Q: What does DFT-r2SCAN give for triclinic In3AlScYTe6 (space group P1, no. 1)?
A: The density is 5.467 g/cm³, the mean nearest-neighbor separation is 2.896 Å, the a-axis length is 7.779 Å, the unit cell dimension b is 9.956 Å and the lattice parameter c is 10.37 Å.

Task: estimate the DFT-r2SCAN result for chromium aluminum carbide MAX phase (space group P6_3/mmc, no. 194).
Answer: density 5.450 g/cm³, mean nearest-neighbor separation 2.124 Å, a-axis length 2.822 Å, lattice parameter c 12.63 Å and average distance from the Cr site to its 3 nearest neighbors 1.949 Å
Measurements on it find a density of 5.23 g/cm³ (theoretical (full) density) and a = 2.862, c = 12.832 Å (Cr2AlC type).

Task: estimate the DFT-r2SCAN result for BaLa5S8 (space group I-4).
Answer: density 5.202 g/cm³, mean nearest-neighbor separation 2.939 Å, a-axis length 8.878 Å, lattice parameter c 8.816 Å and average distance from the Ba site to its 8 nearest neighbors 3.154 Å

Q: What does DFT-r2SCAN give for cubic NiPdScCd (space group P-43m, no. 215)?
A: The density is 8.177 g/cm³, the mean nearest-neighbor separation is 2.747 Å and the a-axis length is 6.399 Å.

Q: What does DFT-PBEsol give for trigonal Ta3NaLi2O9 (space group P-3m1, no. 164)?
A: The density is 6.516 g/cm³, the mean nearest-neighbor separation is 2.041 Å, the a-axis length is 5.544 Å, the lattice parameter c is 6.929 Å and the average distance from the Li site to its 12 nearest neighbors is 2.752 Å.

Task: estimate the rVV10 result for orthorhombic Zr2SSe3 (space group Pmm2, no. 25).
Answer: density 4.947 g/cm³, mean nearest-neighbor separation 2.698 Å, a-axis length 3.702 Å, unit cell dimension b 12.77 Å, lattice parameter c 6.410 Å and average distance from the Zr site to its 6 nearest neighbors 2.711 Å

Q: What does DFT-PBEsol give for monoclinic Sn3Co7 (space group C2/m, no. 12)?
A: The density is 9.913 g/cm³, the mean nearest-neighbor separation is 2.494 Å, the a-axis length is 13.42 Å, the unit cell dimension b is 3.838 Å, the lattice parameter c is 5.206 Å and the interaxial angle β in the conventional cell is 106.1 degrees.

Q: What does r²SCAN+D3(BJ) give for Nb2SSeTe2 (space group P3m1) (P3m1 order with 4% unlike pairs)?
A: The density is 6.397 g/cm³, the mean nearest-neighbor separation is 2.639 Å, the a-axis length is 3.529 Å and the lattice parameter c is 26.57 Å.

Q: What does DFT-r2SCAN give for CoPtMn2 (space group I-4m2)?
A: The density is 10.69 g/cm³, the mean nearest-neighbor separation is 2.645 Å, the a-axis length is 3.741 Å, the lattice parameter c is 8.077 Å and the average distance from the Mn site to its 12 nearest neighbors is 2.717 Å.

Q: What does DFT-HSE06 give for Li3CuBr6 (space group R3)?
A: The density is 4.014 g/cm³, the mean nearest-neighbor separation is 2.567 Å, the a-axis length is 6.664 Å, the lattice parameter c is 18.19 Å and the average distance from the Br site to its 4 nearest neighbors is 2.680 Å.

Q: What does DFT-r2SCAN give for orthorhombic SnZn2Co2Si (space group Amm2, no. 38)?
A: The density is 7.239 g/cm³, the mean nearest-neighbor separation is 2.395 Å, the a-axis length is 4.286 Å, the unit cell dimension b is 5.339 Å, the lattice parameter c is 7.929 Å and the average distance from the Si site to its 6 nearest neighbors is 2.484 Å.

Q: What does DFT-PBEsol give for orthorhombic Cu4FeRu (space group Pmmm, no. 47)?
A: The density is 9.637 g/cm³, the mean nearest-neighbor separation is 2.480 Å, the a-axis length is 2.480 Å, the unit cell dimension b is 3.670 Å, the lattice parameter c is 7.784 Å and the average distance from the Cu site to its 12 nearest neighbors is 2.556 Å.

Q: What does DFT-r2SCAN give for hexagonal Ga5AuLa3 (space group P-62m, no. 189)?
A: The density is 7.629 g/cm³, the mean nearest-neighbor separation is 2.912 Å, the a-axis length is 7.376 Å, the lattice parameter c is 4.445 Å and the average distance from the Au site to its 9 nearest neighbors is 2.903 Å.

Task: estimate the DFT-r2SCAN result for tetragonal AgRh2Ge (space group P4/mmm, no. 123) (P4/mmm ordering, 67% unlike pairs).
Answer: density 10.98 g/cm³ and mean nearest-neighbor separation 2.668 Å

Task: estimate the DFT-PBEsol result for trigonal Zn4Hg2SeTe5 (space group P3m1, no. 156).
Answer: density 6.581 g/cm³, mean nearest-neighbor separation 2.626 Å, a-axis length 4.335 Å and average distance from the Hg site to its 4 nearest neighbors 2.768 Å

Task: estimate the r²SCAN+D3(BJ) result for triclinic C6H5IN2 (space group P-1, no. 2).
Answer: density 2.079 g/cm³, mean nearest-neighbor separation 1.202 Å, a-axis length 6.086 Å, unit cell dimension b 7.418 Å, lattice parameter c 9.196 Å and I-site bond distance averaged over the first neighbor shell 2.377 Å

Task: estimate the DFT-r2SCAN result for pyrite-type lead(IV) oxide (space group Pa-3, no. 205) (uniaxial [001] strain of +1.5%).
Answer: density 10.17 g/cm³, mean nearest-neighbor separation 2.188 Å, shortest center-to-vertex distance in the O coordination polyhedron 2.188 Å, longest O bond length in the first coordination shell 2.213 Å and mean lateral strain ε_lat -0.514 %
Experiment gives unstrained PbO2 (β, P42/mnm) a density of 9.33 g/cm³.

Task: estimate the DFT-r2SCAN result for hexagonal V3ZrHf2N6 (space group P-62m, no. 189).
Answer: density 9.214 g/cm³, mean nearest-neighbor separation 2.148 Å, a-axis length 5.073 Å, lattice parameter c 5.538 Å and average distance from the V site to its 6 nearest neighbors 2.116 Å

Q: What does DFT-PBEsol give for In4GaN4As (space group I-4m2)?
A: The density is 6.593 g/cm³, the mean nearest-neighbor separation is 2.163 Å, the a-axis length is 3.572 Å, the lattice parameter c is 26.05 Å and the average distance from the N site to its 4 nearest neighbors is 2.133 Å.

Task: estimate the DFT-PBEsol result for monoclinic Tl4Sb3PS4 (space group Cm, no. 8).
Answer: density 6.849 g/cm³, mean nearest-neighbor separation 2.588 Å, a-axis length 8.956 Å, unit cell dimension b 8.236 Å, lattice parameter c 8.886 Å and interaxial angle β in the conventional cell 96.86 degrees

Task: estimate the DFT-r2SCAN result for monoclinic Al5GaP4Sb2 (space group Cm, no. 8).
Answer: density 3.423 g/cm³, mean nearest-neighbor separation 2.417 Å, a-axis length 14.96 Å, unit cell dimension b 4.018 Å, lattice parameter c 9.592 Å and interaxial angle β in the conventional cell 105.8 degrees

Task: estimate the HSE06+D3 result for trigonal GaSCl (space group P3m1, no. 156).
Answer: density 3.150 g/cm³, mean nearest-neighbor separation 2.186 Å, a-axis length 3.643 Å, lattice parameter c 6.296 Å and shortest distance between gallium and a neighbouring atom 2.118 Å

Q: What does DFT-r2SCAN give for rhombohedral SnPtHf6 (space group R-3, no. 148)?
A: The density is 14.10 g/cm³ and the mean nearest-neighbor separation is 2.759 Å.

Q: What does DFT-r2SCAN give for tetragonal Ga2NiRu2 (space group I4mm, no. 107)?
A: The density is 10.25 g/cm³, the mean nearest-neighbor separation is 2.541 Å, the a-axis length is 2.973 Å, the lattice parameter c is 14.67 Å and the Ga-site bond distance averaged over the first neighbor shell is 2.667 Å.

Task: estimate the DFT-r2SCAN result for tetragonal ZnSnPbS3 (space group I4mm, no. 107).
Answer: density 5.662 g/cm³, mean nearest-neighbor separation 2.443 Å, a-axis length 4.095 Å, lattice parameter c 17.05 Å and S-site bond distance averaged over the first neighbor shell 2.679 Å

Task: estimate the DFT-PBEsol result for tetragonal GaCoCu2Se4 (space group I-42m, no. 121).
Answer: density 5.798 g/cm³, mean nearest-neighbor separation 2.340 Å, a-axis length 5.467 Å, lattice parameter c 10.95 Å and average distance from the Co site to its 4 nearest neighbors 2.311 Å

Task: estimate the DFT-r2SCAN result for Heusler AlRu2Ti.
Answer: density 8.297 g/cm³, mean nearest-neighbor separation 2.621 Å, a-axis length 6.053 Å and average distance from the Ru site to its 8 nearest neighbors 2.621 Å

Task: estimate the DFT-r2SCAN result for rhombohedral Sc2MgGeO6 (space group R3, no. 146).
Answer: density 4.419 g/cm³, mean nearest-neighbor separation 1.956 Å, a-axis length 5.179 Å, lattice parameter c 13.73 Å and average distance from the Ge site to its 6 nearest neighbors 1.920 Å

Task: estimate the DFT-r2SCAN result for orthorhombic AlCu3Ta (space group Cmcm, no. 63).
Answer: density 9.913 g/cm³, mean nearest-neighbor separation 2.556 Å, a-axis length 4.212 Å, unit cell dimension b 15.05 Å, lattice parameter c 4.211 Å and average distance from the Ta site to its 14 nearest neighbors 2.775 Å

Q: What does DFT-r2SCAN give for trigonal Bi2AcLi2Ag (space group P-3m1, no. 164)?
A: The density is 8.258 g/cm³, the mean nearest-neighbor separation is 2.965 Å, the a-axis length is 4.786 Å, the lattice parameter c is 7.771 Å and the average distance from the Ag site to its 12 nearest neighbors is 3.133 Å.

Task: estimate the DFT-PBEsol result for tetragonal AlRh2Mn (space group P4/mmm, no. 123).
Answer: density 9.033 g/cm³, mean nearest-neighbor separation 2.580 Å, a-axis length 4.200 Å, lattice parameter c 2.998 Å and average distance from the Rh site to its 12 nearest neighbors 2.710 Å

Task: estimate the DFT-PBEsol result for monoclinic Au2BiLuBa2Te6 (space group C2/m, no. 12).
Answer: density 8.203 g/cm³, mean nearest-neighbor separation 2.929 Å, a-axis length 14.59 Å, unit cell dimension b 4.437 Å, lattice parameter c 11.38 Å and interaxial angle β in the conventional cell 92.34 degrees